First-principles data

P-3c1 Mg4Nb2O9(0001) on P63/mmc MoSe2(0001) / r2SCAN+rVV10 with HSE06 band edges / valence-band edge of the film above that of the substrate: -0.69 eV / conduction-band edge of the film above that of the substrate: 3.16 eV
TaN (10-11) [P-6m2]/rhombohedral BaTiO$_{3}$ (11-20) Schottky contact / r2SCAN+rVV10 with HSE06 band edges (remark: this method failed a lab check: a barrier's change between two metals on one substrate) / n-SBH: 0.25 eV / p-SBH: 3.42 eV
Cc Cu2SiSe3(010) on Pnma BaCu2S2(100) / r2SCAN+rVV10 with HSE06 band edges / valence-band edge of the film above that of the substrate: -0.28 eV / conduction-band edge of the film above that of the substrate: -0.90 eV
P212121 Ag2GeO3(011) on P42/mnm MgF2(100) / r2SCAN+rVV10 / work of separation per unit area: 0.79 J/m² / shortest distance across the interface: 2.12 angstrom / interface dipole potential step ΔV: -2.09 eV
CuAl (001) grown on cubic CdS (110) / r2SCAN+rVV10 (remark: this method failed a lab check: work of separation) / work of separation per unit area: 1.46 J/m²
Sb$_{2}$S$_{3}$ (100) grown on V$_{2}$Se$_{9}$ (110) / r2SCAN+rVV10 with HSE06 band edges / valence-band edge of the film above that of the substrate: -0.46 eV / conduction-band edge of the film above that of the substrate: -0.20 eV
CuS2 on AlGaN2(000-1) / r2SCAN with HSE06 band edges (remark: this method failed its lab check) / n-SBH: 3.12 eV / p-SBH: 1.06 eV
PtSi (100) grown on MoO$_{3}$ (100) / r2SCAN+rVV10 (remark: this method failed a lab check: work of separation) / work of separation per unit area: 1.24 J/m²
crystalline Ir$_{3}$Zr gate electrode on a-HfO$_{2}$ / r2SCAN meta-GGA (remark: a learned potential made the glass; this method failed its lab check) / effective work function (EWF): 4.530 eV
Fm-3m TbAs(100) on P21/c HfO2(111) / r2SCAN+rVV10 (remark: this method failed a lab check: work of separation) / work of separation per unit area: 1.08 J/m²
ferroelectric orthorhombic HfO$_{2}$ (100) grown on ZrN (100) / r2SCAN+rVV10 (remark: this method missed its lab check) / out-of-plane static dielectric constant of the film: 18.6
trigonal Si$_{3}$N$_{4}$ (10-10) grown on AlN (11-20) / r2SCAN+rVV10 with HSE06 band edges / valence-band edge of the film above that of the substrate: 0.70 eV / conduction-band edge of the film above that of the substrate: 1.20 eV
largely disordered VZr gate electrode on a-Al$_{2}$O$_{3}$, interfacial oxygen 2 nm⁻² / r2SCAN with HSE06 band edges (remark: a learned potential made the glass; doubtful) / p-SBH: 5.029 eV
phosphorus sitting on germanium or silicon sites where the SiO$_{2}$ layer meets the underlying Si$_{0.5}$Ge$_{0.5}$(001), 2D concentration of 1.62×10¹⁴ atoms per cm² / HSE06 hybrid DFT (remark: an idealized interface; this method failed its lab check) / interfacial segregation energy relative to bulk Si$_{0.5}$Ge$_{0.5}$: -0.25 eV
Ge (111) covered by Nb$_{3}$In / r2SCAN meta-GGA / specific interfacial energy: 0.21 J/m²
Ta$_{2}$AlC (0001) grown on CuAlTe$_{2}$ (103) / r2SCAN+rVV10 (remark: this method failed a lab check: work of separation) / work of separation per unit area: 2.85 J/m²
Ti$_{5}$Al$_{2}$C$_{3}$ (0001) grown on Ge$_{3}$N$_{4}$ (10-10) / r2SCAN+rVV10 / shortest distance across the interface: 2.02 angstrom / interface dipole potential step ΔV: 1.24 eV
K$_{0.5}$Ag$_{0.5}$Nb$_{0.75}$Sb$_{0.25}$O$_{3}$/KTa$_{0.75}$Nb$_{0.25}$O$_{3}$ heterostructure, coherently strained to (001)-oriented KTaO$_{3}$ / a dielectric-dependent hybrid with spin–orbit coupling (remark: this method failed a lab check: barrier for electrons) / conduction-band edge of the second layer above that of the first layer: 0.298 eV
TaAs (103)/InF$_{3}$ (10-14) Schottky contact / r2SCAN+rVV10 with HSE06 band edges (remark: this method failed a lab check: a barrier's change between two metals on one substrate) / n-SBH: 0.75 eV / p-SBH: 5.69 eV
a-Al$_{0.9}$Ga$_{0.1}$O$_{1.5}$/InGaP$_{2}$ insulator-semiconductor interface / dielectric-dependent PBE0 (remark: a learned potential made the glass; this method failed its lab check) / calculated E$_{g}$,ins: 6.798 eV
crystalline ZrC gate electrode on a-Al$_{2}$O$_{3}$ / r2SCAN meta-GGA (remark: a learned potential made the glass) / electrode work function (WF) after interface cleavage: 3.860 eV / rigid work of separation: 1.629 J/m²
R-3m Ti5Al2C3(0001) on P4/nmm ZrSiS(001) / r2SCAN+rVV10 / work of separation per unit area: 2.91 J/m² / shortest distance across the interface: 2.33 angstrom / ΔΦ (film relative to the substrate): -0.04 eV
crystalline W$_{3}$MoN$_{4}$ gate electrode on a-HfO$_{2}$, interfacial oxygen 7 nm⁻² / r2SCAN meta-GGA (remark: a learned potential made the glass; this method failed its lab check) / effective work function (EWF): 5.306 eV
dilute alloy of La in Cu / r2SCAN meta-GGA / d(SFE)/dc: -7.967 mJ/m² per at.% / stacking fault energy of the pure metal: 51.074 mJ/m² / change in crystal volume due to one solute atom: 22.437 Å^3